Computed values

Q: What does rev-vdW-DF2 give for the elementary step CHCO* + * → CHC* + O* on Ru(0001) (remark: this method missed its lab check)?
A: The ETS − EIS, with the adsorbed reactant as initial state is 1.30 eV.

Q: What does rev-vdW-DF2 give for the reaction MoBr2* → MoBr* + Br* on Mo(111) (remark: this method missed its lab check; the saddle is mainly another motion than the bond's breaking)?
A: The ETS − EIS, with the adsorbed reactant as initial state is 0.21 eV.